DFT results

Task: estimate the transition-state theory on r²SCAN+rVV10 (no better than guessing on published processes) result for the initial uptake of pentakis(dimethylamido)tantalum after the inhibitor (dimethylamino)trimethylsilane (100 Pa; a layer with a one-molecule gap in each cell wherever it stays, which leaves SiOCH with none) on bare W(110) vs. methylated amorphous SiO2 standing in for SiOCH, σ(Si-CH3) = 2.8 nm⁻², σ(OH) = 1.4 nm⁻² (10 Pa precursor partial pressure) (remark: this method missed its lab check on sticking probabilities; first steps on ideal surfaces, not a film's selectivity; one patch of a glass that a learned potential made; the limits are for a further step that takes 1 s or no time; the slab may have a lower form; this approach missed its lab check on selectivity; uptake on W(110) is rough).
Answer: lower limit of log10 of the uptake-rate ratio W(110)/SiOCH at 150 °C -9.4, lower limit of log10 of the uptake-rate ratio W(110)/SiOCH at 250 °C -11.9, lower limit of log10 of the uptake-rate ratio W(110)/SiOCH at 350 °C -13.4, upper limit of log10 of the uptake rate on W(110) over that on SiOCH at 150 °C -6.6, upper limit of log10 of the uptake rate on W(110) over that on SiOCH at 250 °C -7.3 and upper limit of log10 of the uptake rate on W(110) over that on SiOCH at 350 °C -7.7